Simulation summary

[PBE+D3(BJ)] ordered WS₁.₅Te₀.₅ (Imm2, No. 44): formation enthalpy = -0.69 eV/atom
[LDA] ScAgBr₄ (P2/m, No. 10), -2.4% [001] uniaxial strain: direction-averaged hole mass m_h (harmonic mean) = 0.957 m_e